{"compound": "aqueous Ge-H bond oxidation with AcOOH as the oxidant in the Ge(SiH3)2F-H cluster used to model SiGe", "system": "extra explicit H2O: 3, etchant: 1 M, path: alternative to the lowest found, mechanism: one-step oxidation", "method": "ωB97M-V/C-PCM//B3LYP-D4", "remark": "this method missed its lab check; probably too high, as this functional overestimates saddles with a long O-O bond; ωB97M-V's barriers for Ge and SiGe are far above those from measured etch rates", "Gibbs free energy of activation ΔG‡ at 25 °C for the greatest climb from the reactants or any previously reached minimum [kJ/mol]": 130.8}
{"compound": "β-Ga2O3", "space_group": "C2/m", "system": "Cu on Ga's site, charge +1, spin 3/2, on the Ga site with 6 O at a mean 2.00 Å, about Cs symmetry, nucleus: O with 3 Ga at 1.88 to 2.10 Å and 1 Cu at 1.94 Å, 1.94 Å from the atom with the most spin", "method": "HSE06", "p-orbital spin population in the atom's PAW sphere [electrons]": 0.173}
{"compound": "amorphous In-Ga-Zn oxide (In:Ga:Zn = 1:4:1)", "system": "Ga atom (bonded to 5 O at 1.89 to 2.04 Å), defect-free, quenched sample 2", "method": "r2SCAN", "remark": "such values missed their lab check; a learned potential made the glass", "NQCC C_Q for Ga-71 [MHz]": -10.5, "quadrupolar asymmetry": 0.84}
{"compound": "third transition state in the aqueous cleavage of the Si-O bond of Si(OSiH3)F2-OSiH3 (a cluster model of SiO2) by water (helped by HF)", "system": "3 further explicit waters, etchant at 1 mol/L, associative path; at this point: H transfer", "method": "B3LYP-D4/C-PCM", "distance between the central Si and the leaving O [angstrom]": 1.645, "unsigned wavenumber of the imaginary mode [1/cm]": 202}
{"compound": "Be-substituted GaAs (F-43m, 3.7% Be occupancy on the Ga site, 8.1×10²⁰ cm⁻³)", "system": "non-SOC calculation, ordered array of neutral impurities, host at its undoped r2SCAN lattice constants", "method": "r2SCAN", "remark": "the same calculation in HSE06 missed its lab check", "calculated ΔE_g (undoped host, same hole density, jellium background) [eV]": 0.007, "shift of the absorption edge to higher energy in the dopant-free host with the same number of holes in jellium [eV]": 0.477, "hole optical effective mass (undoped host, same hole concentration, jellium background) [m_e]": 0.415, "unscreened intraband plasma energy ħω_p of the undoped host cell charged with an equal number of holes in jellium [eV]": 1.64}
{"compound": "elementary step *H2 + *Cl → *HCl + *H on the Si-terminated (011) surface of PtSi (lattice parameters b < a < c)", "method": "optB88-vdW//rev-vdW-DF2", "remark": "the same calculation in rev-vdW-DF2 missed its lab check", "activation energy relative to the separately adsorbed reactants [eV]": 1.23}
{"compound": "CH2OH(ads) on Mo(110) precovered with cyclopentadienyl (Cp) groups at 2.3 per nm²", "system": "A = 1.75 nm²", "method": "rev-vdW-DF2", "remark": "this method missed its lab check on clean surfaces; the clean surface's cell may differ in width", "change in adsorption energy relative to the clean surface (positive = weaker binding) [eV]": 0.15}
{"compound": "Ar + Sc system (two neutral atoms in free space)", "system": "lowest-energy state found, μ > 0 for Sc(δ+) polarity", "method": "scalar-relativistic r²SCAN", "dipole at 3 Å internuclear separation [D]": -1.76, "dipole at 3.25 Å internuclear separation [D]": -1.29, "dipole at 3.5 Å internuclear separation [D]": -0.91}
{"compound": "unsupported 8-cation-layer (011) slab cleaved from ferroelectric o-ZrO2 (Pca21)", "system": "polar axis c, in-plane lattice relaxed, with areas as cut, with 1 × (OH⁻ added on the positive face and H⁺ added on the negative face) per 38 Å² cell", "method": "r²SCAN+rVV10", "remark": "not checked against measurements", "average net cation charge from Bader analysis in cation layer 1, counted from the face with positive bound charge [e]": 2.62, "average net cation charge from Bader analysis in cation layer 2, counted from the face with positive bound charge [e]": 2.66, "average net cation charge from Bader analysis in cation layer 3, counted from the face with positive bound charge [e]": 2.67, "average net cation charge from Bader analysis in cation layer 4, counted from the face with positive bound charge [e]": 2.67, "average net cation charge from Bader analysis in cation layer 5, counted from the face with positive bound charge [e]": 2.68, "average net cation charge from Bader analysis in cation layer 6, counted from the face with positive bound charge [e]": 2.67}
{"compound": "F_O defect in a-In-Ga-Zn-O with a cation ratio of In:Ga:Zn = 2:1:1", "system": "O site with Ga–O = 1.84 Å, Zn–O = 1.86 Å and In–O = 2.14 Å before defect formation", "method": "r2SCAN", "remark": "a learned potential made the glass; not checked against measurements; one site in one model; includes a lasting rearrangement of the glass; in a larger cell the conduction band may take its electrons", "(+/−) CTL below the CBM [eV]": -1.06}
{"compound": "pristine Ru(0001)", "system": "RuO4 adsorbed on a full inhibitor layer of C6H6 (bound by C6H6 → C6H6*; 2.5 per nm²), less one molecule per cell,, supercell area of 1.57 nm²", "method": "r²SCAN+rVV10", "remark": "not checked against measurements", "adsorption energy for molecular (undissociated) adsorption, negative if favourable [eV]": -4.82}
{"compound": "bare Cu(111)", "system": "reaction C2H5* → C2H4 + H* at a full inhibitor layer of iodoethane (bound by EtI → C2H5* + I*; 2.7 per nm²), 1.48 nm² cell", "method": "r²SCAN+rVV10", "q_B(reacting H, TS) from Bader charge analysis [e]": -0.15}
{"compound": "gaseous SiMe3(vinyl)", "system": "name: vinyltrimethylsilane", "method": "binary-encounter-Bethe (BEB) theory on Hartree-Fock orbitals with an ωB97M-V threshold", "remark": "not checked against measurements", "total electron impact ionisation cross-section at 10 eV [Å²]": 0.0448, "total electron impact ionisation cross-section at 12 eV [Å²]": 0.450, "total electron impact ionisation cross-section at 15 eV [Å²]": 1.88, "total electron impact ionisation cross-section at 20 eV [Å²]": 5.75, "total electron impact ionisation cross-section at 30 eV [Å²]": 11.3, "total electron impact ionisation cross-section at 50 eV [Å²]": 15.8}
{"compound": "amorphous SiO2 with 4.1×10¹⁴ OH/cm²", "system": "(1-ethyl-1,4-cyclohexadiene)(ethylbenzene)ruthenium adsorbed on a full inhibitor layer of (dimethylamino)trimethylsilane (bound by SiMe3(NMe2) + H* → SiC3H9* + C2H7N; 2.8 per nm²), 10 Pa gas pressure, 1.45 nm² cell", "method": "transition-state theory on HSE06-D3(BJ)//r²SCAN+rVV10", "remark": "not checked against measurements; crowded by its periodic images; one patch of a glass that a learned potential made; the slab has a lower form; with estimated vibrations", "base-10 logarithm of the equilibrium fractional coverage of the intact adsorbate at 250 °C, without reactions": -9.2}
{"compound": "the reaction CHC* → CH* + C* on Si-terminated Mo3Si(110)", "method": "harmonic transition-state theory on RPBE//rev-vdW-DF2", "200 °C forward rate constant, log10(k/s⁻¹)": -2.0, "300 °C forward rate constant, log10(k/s⁻¹)": 0.7, "400 °C forward rate constant, log10(k/s⁻¹)": 2.6, "300 °C reverse rate constant per site at unit coverages, log10(k/s⁻¹)": 7.2}
{"compound": "gaseous SnMe3(iPr)", "method": "PBE0-D3(BJ)", "smallest Sn-C interatomic distance, central atom to ligand [angstrom]": 2.150, "longest Sn–C distance from central atom to ligand [angstrom]": 2.170, "IAO net atomic charge on the central tin atom [e]": 1.15, "q_Bader(Sn), central atom [e]": 1.58}